{"formula": "gas-phase dissociative ionization e⁻ + AlHPh → AlH + Ph⁺ + 2 e⁻", "xc": "B2GP-PLYP-D3(BJ)//ωB97X-D3(BJ)", "remark": "not checked against measurements", "thermochemical threshold E_th(0 K) [eV]": 10.67}
{"formula": "gas-phase reaction WCl6 + NH3 → WCl5(NH2) + HCl", "xc": "transition-state theory on CCSD(T)//PBE0-D3(BJ)", "remark": "not checked against measurements; the barrier from the reactants' complex may be much higher", "log10 of the pseudo-first-order rate constant in s⁻¹ at 100 Pa of co-reactant and 200 °C": -5.5, "log10 of the pseudo-first-order rate constant in s⁻¹ at 100 Pa of co-reactant and 300 °C": -4.1, "log10 of the pseudo-first-order rate constant in s⁻¹ at 100 Pa of co-reactant and 400 °C": -3.0}
{"formula": "aqueous-phase scission of the molybdenum–oxygen bond in MoO2(OH)-OMoO2OH (a molecular model for MoO3) by H3PO4", "case": "3 further explicit waters, etchant at 1 mol/L, a path on which the metal first binds the new group", "xc": "LC-ωPBE-D3(BJ)/SMD//B3LYP-D4", "remark": "this method missed its lab check; the metal has fewer neighbors than in many solids, so may react far more easily than its film; the metal may hold too few waters; ωB97M-V's barriers on metals are below measured ones; forms with a further bridge, which can be much lower, were left out", "maximum Gibbs energy rise from the reactants or any minimum to a later transition state at 25 °C [kJ mol⁻¹]": 21.4, "log10 of the pseudo-first-order Eyring rate constant per bond in s⁻¹ at 25 °C and 1 mol/L etchant": 9.0}
{"formula": "cubic MoZn6", "sg": "Fm-3m, No. 225", "xc": "r2SCAN+rVV10//rev-vdW-DF2", "remark": "not checked against measurements", "harmonic formation enthalpy at 298 K [eV/atom]": -0.028}
{"formula": "SiHN(CH3)2* on the Ni-terminated δ-Ni2Si(100) surface (axes b < a < c)", "xc": "rev-vdW-DF2", "remark": "this method missed its lab check", "formation energy with CH4(g), NH3(g), SiH4(g) and H2(g) as reference species [eV]": -0.30}
{"formula": "H-covered AlN(0001)", "case": "reaction GeH4(g) + H* → GeH3* + H2(g) (exchange with a surface group; the molecule's H atom bonds to the surface group's H atom, and the rest of the molecule stays on the surface) at a surface Al atom, H on three top atoms in four, 1.00 nm² cell", "xc": "r2SCAN+rVV10", "remark": "not checked against measurements", "adsorption energy before reaction (negative if bound) [eV]": -0.96, "reaction energy from separated reactants to separated products [eV]": -0.77, "product-complex energy relative to the separated reactants (products adsorbed, not yet desorbed) [eV]": -1.19, "product desorption energy [eV]": 0.41}
{"formula": "aqueous cleavage of the Sb-O bond of Sb(OH)2-OSb(OH)2 (a cluster model of the native oxide of a III-V compound of Sb) by HF with H3O⁺", "case": "3 further explicit waters, etchant at 1 mol/L, its parts already together, associative path", "xc": "ωB97M-V/SMD//B3LYP-D4", "remark": "this method missed its lab check; no saddle was found, so a constrained structure stands in for it", "electronic energy ΔE of transition state 1 (hydrogen transfer and Sb–F bond formation) referenced to the free reactants [kJ mol⁻¹]": -48.9, "electronic energy of the third transition state (Sb–O bond breaking) with respect to the separated reactants [kJ mol⁻¹]": -71.3}
{"formula": "pristine Ru(0001)", "case": "C atom (in C5H7CuO2; bonded to 3 H and C; C-C 1.50 Å) of the adsorbed product of the step Cu(acac)2 → Cu(acac)* + acac*, coverage 0.99 per nm²", "xc": "RPBE ΔSCF on r2SCAN+rVV10 geometries", "remark": "not checked against measurements; the product may have lower forms", "C 1s chemical shift from carbon bonded to 4 H in the free CH4 molecule, vacuum-referenced by adding the adsorbate-free surface's work function [eV]": -1.03}
{"formula": "CHCC adsorbed on Si-terminated CoSi2(111) precovered with 8.1 O per nm²", "case": "1.12 nm² cell", "xc": "rev-vdW-DF2", "remark": "this method missed its lab check on clean surfaces; the surface itself rearranges; the layer rearranges into a lower form than its reference; an adsorbed state may be short-lived; the layer has a lower arrangement that the search missed; the search may have missed a lower arrangement of the layer; may include a further rebuilding of the surface", "reaction energy of formation from gaseous CH4 and gaseous H2 [eV]": 3.78, "ΔE_ads relative to the clean surface (positive = weaker adsorption) [eV]": -1.28}
{"formula": "silicon (100) surface, 2×1 dimer reconstruction, with one hydrogen atom on each dimer atom", "case": "reaction GeH4 → GeH3* + H* (opening one of the surface's Si-Si bonds), 1.18 nm² cell", "xc": "optB88-vdW//r2SCAN+rVV10", "remark": "r2SCAN+rVV10 missed its lab check on barriers", "transition-state energy relative to the adsorbed state [eV]": 2.23, "apparent activation energy relative to the separated reactants [eV]": 1.96}
{"formula": "In2O3 in the amorphous phase", "case": "O atom (bonded to 4 In; 2.84 Å from the defect) at interstitial H (charge -1; as H on metal; nearest metals In at 1.8 Å, In at 2.0 Å, In at 2.2 Å, In at 3.0 Å and In at 3.4 Å)", "xc": "r²SCAN", "remark": "such values missed their lab check; a learned potential made the glass; usually not the lowest form at this charge; includes a lasting rearrangement of the glass", "C_Q(¹⁷O) [MHz]": 3.08, "electric field gradient asymmetry parameter": 0.69}
{"formula": "Σ3 (22-1)/(001)[1-10] asymmetric tilt grain boundary in fcc Al", "xc": "r²SCAN", "remark": "not checked against measurements", "work of separation into two free surfaces [J/m^2]": 1.67}
{"formula": "Ni/Si-terminated NiSi(111) with adsorbed Ni(CO)4", "xc": "rev-vdW-DF2", "remark": "some starts fell apart, so it may be short-lived", "d_max(C-O) within the adsorbate [Å]": 1.43}
{"formula": "gaseous GaCl2(OMe)", "case": "name: dichloro(methoxo)gallium", "xc": "ωB97X-D3(BJ)", "Hirshfeld charge of the gallium atom [e]": 0.59, "least positive Hirshfeld charge at a single Cl center [e]": -0.19, "highest q_Hirshfeld among the Cl atoms [e]": -0.18, "Hirshfeld (stockholder) charge of coordinated methoxide [e]": -0.22}
{"formula": "pristine Mo(110)", "case": "Cl atom (bonded to 3 Mo of the surface; one of 2 alike) of reacted SiCl2 (split into Si (on Mo) and 2 × Cl (on Mo)), coverage 0.89 per nm²", "xc": "RPBE ΔSCF on r2SCAN+rVV10 geometries", "remark": "its lab check passed, but had no case like this; other products may be lower", "Cl 2p3/2 XPS peak position on a Fermi-referenced binding-energy scale calibrated with one measured line [eV]": 199.35}
{"formula": "an isolated pair of neutral Y and Bi atoms", "case": "lowest electronic state found, classical scattering by the repulsive part of the potential, by centre-of-mass energy", "xc": "scalar-relativistic LDA", "remark": "not checked against measurements", "transport cross-section σ_tr at E = 100 eV [Å²]": 5.88, "transport cross-section σ_tr at E = 300 eV [Å²]": 3.69, "transport cross-section σ_tr at E = 1000 eV [Å²]": 2.08, "transport cross-section σ_tr at E = 3000 eV [Å²]": 1.14}